Calculated properties

## reaction RuCp2* + H* → Ru(Cp)* + CpH* on Ru(10-15)
harmonic transition-state theory on r²SCAN+rVV10//rev-vdW-DF2 results
remark: the same calculation in rev-vdW-DF2 missed its lab check on barriers; an adsorbate's ring lies on the surface, and has nearly left its metal; only an estimate, as no saddle converged
log10 of the site-normalized backward rate constant in s⁻¹ at unit coverages, 300 °C: -9.2

## reaction Cu(CH3CH(CH2)CH3)* → Cu(CH3C(CH2)CH3)* + H* on Al/Cu-terminated θ-CuAl2(101)
harmonic transition-state theory on r²SCAN+rVV10//rev-vdW-DF2 results
remark: the same calculation in rev-vdW-DF2 missed its lab check on barriers
log10 of the site-normalized backward rate constant in s⁻¹ at unit coverages, 300 °C: 5.5

## the reaction TaHCp2* → TaCp2* + H* on N-terminated ε-TaN(10-11)
harmonic transition-state theory on r²SCAN+rVV10//rev-vdW-DF2 results
remark: the same calculation in rev-vdW-DF2 missed its lab check on barriers
log10 of the site-normalized backward rate constant in s⁻¹ at unit coverages, 300 °C: 6.5

## Si2H6* dissociation to SiH3SiH2* + H* on the (110) face of Si-terminated Mo3Si carrying 3.7 PF3 per nm², supercell area of 1.35 nm²
harmonic transition-state theory on RPBE//rev-vdW-DF2 results
remark: the layer rearranges into a higher form than its reference, and a lower one may exist
log10 of the site-normalized backward rate constant in s⁻¹ at unit coverages, 300 °C: 11.0
log10 γ (reaction probability per gas-phase collision with the surface, no blocking by the layer, 300 °C): -7.7

## HI decomposition (HI* → H* + I*) over Cl-modified Rh(111) with 7.0 Cl adatoms per nm², supercell area of 1.01 nm²
harmonic transition-state theory on optB88-vdW//rev-vdW-DF2 results
remark: the same calculation in rev-vdW-DF2 missed its lab check on clean surfaces' barriers
log10 of the site-normalized backward rate constant in s⁻¹ at unit coverages, 300 °C: 4.9

## Cl-transfer step from adsorbed Al(CH3)3Cl to the Ni(111) surface, Al(CH3)3Cl* → Al(CH3)3* + Cl*
harmonic transition-state theory on rev-vdW-DF2 results
remark: this method missed its lab check on barriers; further bonds break past the saddle
log10 of the site-normalized backward rate constant in s⁻¹ at unit coverages, 300 °C: 9.8

## reaction SiH3CH3* → CH3* + SiH3* on Ni/Si-terminated NiSi(111) precovered with 1.9 dmap per nm², 1.54 nm² cell, dmap: 1-dimethylamino-2-propoxide
harmonic transition-state theory on r²SCAN+rVV10//rev-vdW-DF2 results
remark: the same calculation in rev-vdW-DF2 missed its lab check on clean surfaces' barriers; the layer has a lower arrangement that the search missed; a lower path, on which other bonds change too, may exist
log10 of the site-normalized backward rate constant in s⁻¹ at unit coverages, 300 °C: -13.3
log10 γ (reaction probability per gas-phase collision with the surface, no blocking by the layer, 300 °C): -15.3

## elementary step Al(CH3)2Cl* + RuCl4* → Al(CH3)2Cl2* + RuCl3* on Al/Ru-terminated RuAl(110)
harmonic transition-state theory on optB88-vdW//rev-vdW-DF2 results
remark: the same calculation in rev-vdW-DF2 missed its lab check on barriers; a bond is so stretched that an adsorbate may be little more than its pieces; close to its periodic image, so may depend on the cell's size; only an estimate, as no saddle converged; further bonds break past the saddle
log10 of the site-normalized backward rate constant in s⁻¹ at unit coverages, 300 °C: 5.5

## reaction SiH4* + F* → SiH3* + HF* on Ir(211) precovered with 12.8 F per nm², supercell area of 1.09 nm²
harmonic transition-state theory on optB88-vdW//rev-vdW-DF2 results
remark: the same calculation in rev-vdW-DF2 missed its lab check on clean surfaces' barriers; the layer rearranges into a higher form than its reference, and a lower one may exist; an adsorbed state may be short-lived; a pose with a barely broken bond is lower; the products may have a lower form, or attract
log10 of the site-normalized backward rate constant in s⁻¹ at unit coverages, 300 °C: -1.2

## the reaction Co(CO)2* → Co(CO)* + CO* on Al/Co-terminated CoAl(110) precovered with 5.5 AlCl per nm², 0.91 nm² cell
harmonic transition-state theory on r²SCAN+rVV10//rev-vdW-DF2 results
remark: the same calculation in rev-vdW-DF2 missed its lab check on clean surfaces' barriers; no saddle, as the path falls straight to the products; the slab's lower magnetic state isn't used
log10 of the site-normalized backward rate constant in s⁻¹ at unit coverages, 300 °C: 9.8

## dissociation of adsorbed SiH2Cl2 into adsorbed SiH2Cl and Cl on Br-covered, Si-terminated tetragonal WSi2(112) (6.4 Br nm⁻²), supercell area of 1.24 nm²
harmonic transition-state theory on r²SCAN+rVV10//rev-vdW-DF2 results
remark: the same calculation in rev-vdW-DF2 missed its lab check on clean surfaces' barriers; the surface itself rearranges; the layer rearranges into a higher form than its reference, and a lower one may exist; the layer has a lower arrangement that the search missed
log10 of the site-normalized backward rate constant in s⁻¹ at unit coverages, 300 °C: -5.6

## *HCOOH → *COOH + *H on CO*-precovered Mo(321), 9.0 CO* nm⁻², supercell area of 1.11 nm²
harmonic transition-state theory on RPBE//rev-vdW-DF2 results
remark: the layer rearranges into a higher form than its reference, and a lower one may exist; the layer has a lower arrangement that the search missed; the search may have missed a lower arrangement of the layer
log10 of the site-normalized backward rate constant in s⁻¹ at unit coverages, 300 °C: 7.0

## reaction Al(N(CH3)2)I2* → Al(N(CH3)2)I* + I* on Al-terminated D023-ZrAl3(110)
harmonic transition-state theory on optB88-vdW//rev-vdW-DF2 results
remark: the same calculation in rev-vdW-DF2 missed its lab check on barriers; no saddle was found on the path
log10 of the site-normalized backward rate constant in s⁻¹ at unit coverages, 300 °C: 10.5
log10 of the reactive sticking coefficient at 300 °C: 0.0

## reaction Si3H8* → SiH3SiH2SiH2* + H* on Si-terminated CoSi2(111) precovered with 2.7 Me-amd per nm², 1.49 nm² cell, Me-amd: N,N'-dimethylacetamidinate
harmonic transition-state theory on r²SCAN+rVV10//rev-vdW-DF2 results
remark: the same calculation in rev-vdW-DF2 missed its lab check on clean surfaces' barriers; the layer rearranges into a lower form than its reference; the layer has a lower arrangement that the search missed
log10 of the site-normalized backward rate constant in s⁻¹ at unit coverages, 300 °C: -0.8

## reaction Ni(iPr-dad)2* → Ni(iPr-dad)* + iPr-dad* on Al-terminated Ni2Al3(10-11), iPr-dad: 1,4-diisopropyl-1,4-diazabutadiene
harmonic transition-state theory on rev-vdW-DF2 results
remark: this method missed its lab check on barriers; the surface itself rearranges; the path may rise further; only an estimate, as no saddle converged
log10 of the site-normalized backward rate constant in s⁻¹ at unit coverages, 300 °C: -33.1

## the reaction SiH4* → SiH3* + H* on Co/Si-terminated CoSi(100) precovered with 3.4 CO per nm², 1.17 nm² cell
harmonic transition-state theory on rev-vdW-DF2 results
remark: this method missed its lab check on clean surfaces' barriers
log10 of the site-normalized backward rate constant in s⁻¹ at unit coverages, 300 °C: 9.3
log10 γ (reaction probability per gas-phase collision with the surface, no blocking by the layer, 300 °C): 0.0

## the reaction Ti(CH2)(CH3)Cp2* → Ti(CH3)Cp2* + CH2* on Si/Ti-terminated Ti5Si3(0001)
harmonic transition-state theory on rev-vdW-DF2 results
remark: this method missed its lab check on barriers; the program warned about an electronic state; an adsorbate's ring lies on the surface, and has nearly left its metal; the barrier may be far too high, as the path may not begin at the reactant's lowest pose
log10 of the site-normalized backward rate constant in s⁻¹ at unit coverages, 300 °C: -14.4

## the reaction SiCl2I* → SiClI* + Cl* on Mo/Si-terminated tetragonal MoSi2(110)
harmonic transition-state theory on r²SCAN+rVV10//rev-vdW-DF2 results
remark: the same calculation in rev-vdW-DF2 missed its lab check on barriers
log10 of the site-normalized backward rate constant in s⁻¹ at unit coverages, 300 °C: 9.9

## H transfer from adsorbed CH3CH2OH to adsorbed acac, giving Hacac* + CH3CH2O*, on Cu(111), Hacac: acetylacetone (enol), acac: acetylacetonate
harmonic transition-state theory on r²SCAN+rVV10//rev-vdW-DF2 results
remark: the same calculation in rev-vdW-DF2 missed its lab check on barriers
log10 of the site-normalized backward rate constant in s⁻¹ at unit coverages, 300 °C: 10.3

## SiHCl3* dissociation to SiHCl2* + Cl* on the (100) face of Ni-terminated δ-Ni2Si, axes chosen so that b < a < c, carrying 13.4 Si per nm², supercell area of 1.05 nm²
harmonic transition-state theory on rev-vdW-DF2 results
remark: this method missed its lab check on clean surfaces' barriers; the surface itself rearranges
log10 of the site-normalized backward rate constant in s⁻¹ at unit coverages, 300 °C: -4.0

## SiH4* → SiH3* + H* on Nb-precovered, Si-terminated NbSi2(10-12) (16.9 Nb/nm²), supercell area of 1.53 nm²
harmonic transition-state theory on rev-vdW-DF2 results
remark: this method missed its lab check on clean surfaces' barriers; the surface itself rearranges; the layer rearranges into a lower form than its reference; an adsorbed state may be short-lived; counts from the reactant's rearranged layer; the layer is metastable
log10 of the site-normalized backward rate constant in s⁻¹ at unit coverages, 300 °C: 6.7

## MoCl4* + SiI3* -> MoCl3* + SiClI3* on Si-terminated Mo5Si3 (110)
harmonic transition-state theory on optB88-vdW//rev-vdW-DF2 results
remark: the same calculation in rev-vdW-DF2 missed its lab check on barriers; close to its periodic image, so may depend on the cell's size; the barrier may be far too high, as the path may not begin at the reactant's lowest pose; the path may not begin at the reactant's pose; only an estimate, as no saddle converged; further bonds break past the saddle
log10 of the site-normalized backward rate constant in s⁻¹ at unit coverages, 300 °C: -13.7

## Cl-loss step SiCl2* → SiCl* + Cl* on the ScSi(010) slab (Sc/Si-terminated, bulk cell edges c < a < b)
harmonic transition-state theory on optB88-vdW//rev-vdW-DF2 results
remark: the same calculation in rev-vdW-DF2 missed its lab check on barriers; a bond is so stretched that an adsorbate may be little more than its pieces; the saddle is mainly another motion than the bond's breaking
log10 of the site-normalized backward rate constant in s⁻¹ at unit coverages, 300 °C: 1.8

## the reaction Pt(CH3)2(CO)2* + H* → Pt(CH3)(CO)2* + CH4* on Pt(111)
harmonic transition-state theory on rev-vdW-DF2 results
remark: this method missed its lab check on barriers; a ligand is bound by another atom than usual
log10 of the site-normalized backward rate constant in s⁻¹ at unit coverages, 300 °C: 3.4